DFT results

intermetallic LaRh4Sn6 (space group I-42m) was studied in r2SCAN, where its minimum Rh–Sn interatomic distance equals 2.58 Å and its minimum La–Rh interatomic distance equals 3.27 Å. the silver bismuth indium selenide AgBi2InSe5 (space group Cmc2_1) was studied in r2SCAN+rVV10 shifted to the HSE06 gap, where its refractive index n along [100] at λ = 589 nm equals 4.23, its refractive index n_b at 589 nm equals 4.44 and its c-axis refractive index at 589 nm equals 4.08. C7H11ClN2O2S (space group P-1) was studied in r2SCAN+rVV10, where its effective mass of holes in a direction inclined at 7° to [10−1] equals 1.8 m_e, its hole effective mass m_h* at 9° from [010] equals 10 m_e and its effective mass of holes in a direction inclined at 20° to [101] equals 16 m_e. Within r2SCAN+rVV10, the lanthanum iridium chloride La2IrCl (space group R-3m) is found to have an imaginary part of the interband dielectric function at 0.5 eV of 37, an imaginary part of the interband dielectric function at 0.75 eV of 25, an imaginary part of the interband dielectric function at 1 eV of 12, an imaginary part of the interband dielectric function at 1.25 eV of 6.9, an imaginary part of the interband dielectric function at 1.5 eV of 5.7 and an imaginary part of the interband dielectric function at 2 eV of 5.3.